Calculated properties

When GaCr<sub>2</sub> [I4/mmm] is calculated with r²SCAN, the near-Fermi-level density of states (DOS, window half-width ≈ 0.4 eV) is 0.728 states/eV per atom, the Voigt–Reuss–Hill shear modulus is 111.5 GPa, the elastic stiffness coefficient c<sub>11</sub> is 362.7 GPa, the elastic stiffness coefficient c<sub>12</sub> is 140.7 GPa, the elastic stiffness coefficient c<sub>13</sub> is 145.7 GPa and the elastic stiffness coefficient c<sub>33</sub> is 295.0 GPa.
When Ni<sub>2</sub>PtCuCo<sub>2</sub>Si<sub>6</sub> [Pc] (2 + 2 superlattice) is calculated with GGA-PBEsol, the near-Fermi-level density of states (DOS, window half-width ≈ 0.4 eV) is 0.475 states/eV per atom.
We ran r²SCAN on MgHfZr [P2/m] (1 + 1 superlattice) and found that its near-Fermi-level density of states (DOS, window half-width ≈ 0.4 eV) is 0.634 states/eV per atom.
We ran GGA-PBEsol on BiPt<sub>2</sub>CaSb [P2<sub>1</sub>/m] and found that its near-Fermi-level density of states (DOS, window half-width ≈ 0.4 eV) is 0.455 states/eV per atom.
We ran LDA on YCaSe<sub>2</sub> [P4/mmm] and found that its near-Fermi-level density of states (DOS, window half-width ≈ 0.4 eV) is 0.328 states/eV per atom.
When Zn2VSe4 [I-4] is calculated with GGA-PBEsol, the near-Fermi-level density of states (DOS, window half-width ≈ 0.4 eV) is 0.317 states/eV per atom, the spin polarization ratio near the Fermi energy is 92.12 % and the largest atomic spin magnetic moment is 1.064 μB.
We ran GGA-PBEsol on Zr8MnNi [C2/m] (1 + 1 superlattice) and found that its near-Fermi-level density of states (DOS, window half-width ≈ 0.4 eV) is 1.204 states/eV per atom.
We ran r²SCAN on Nb3V3Ru2 [C2/m] (2 + 2 superlattice) and found that its near-Fermi-level density of states (DOS, window half-width ≈ 0.4 eV) is 0.672 states/eV per atom.
We ran r²SCAN on Ti2AgAu [P2/m] (4 + 4 superlattice) and found that its near-Fermi-level density of states (DOS, window half-width ≈ 0.4 eV) is 0.737 states/eV per atom, its spin polarization ratio near the Fermi energy is 14.95 % and its largest atomic spin magnetic moment is 1.139 μB.
When VTaSi<sub>4</sub> [P4/mmm] (1 + 1 superlattice) is calculated with LDA+SOC, the near-Fermi-level density of states (DOS, window half-width ≈ 0.4 eV) is 0.364 states/eV per atom.
When β′-RuNb is calculated with SCAN, the near-Fermi-level density of states (DOS, window half-width ≈ 0.4 eV) is 1.038 states/eV per atom.
We ran GGA-PBEsol on Bi<sub>2</sub>Eu<sub>2</sub>Yb<sub>2</sub>O [I4/mmm] (1 + 1 superlattice) (remark: 4f moments left out) and found that its near-Fermi-level density of states (DOS, window half-width ≈ 0.4 eV) is 1.848 states/eV per atom, its spin polarization ratio near the Fermi energy is 98.10 % and its largest atomic spin magnetic moment is 6.615 μB.